First-principles data

r²SCAN run on SnSb2Te4 [R-3m, No. 166], Ir substituting for Sb (IrSb), substituted fraction x = 1/8 (remark: doubtful: it includes the strain energy of another functional's geometry) finished: substitution energy = 0.45 eV
r2SCAN+rVV10 run on Na2PdH6 (sodium palladium hydride) [Fm-3m, No. 225] finished: formation energy = -0.24 eV per atom